low-density a-InGaZnO4 (ρ = 4.75 g/cm³), Ga atom (with a share of the trapped electrons; neighbours O at 1.77, 1.83 and 1.84 Å; nearest metal Zn at 2.75 Å; 1.71 Å from the defect) at an O vacancy (charge 0; the missing O was bonded to 1 In, 1 Ga and 1 Zn; nearest metals In at 1.6 Å, Ga at 1.7 Å, Zn at 1.8 Å, In at 3.7 Å and Zn at 4.0 Å) by LAK on r2SCAN geometries (remark: such values missed their lab check; a learned potential made the glass; the sign means little, as η is near 1) -> quadrupole interaction constant C_Q of the ⁷¹Ga nucleus -23.2 MHz, asymmetry η_Q of the quadrupole coupling tensor 0.87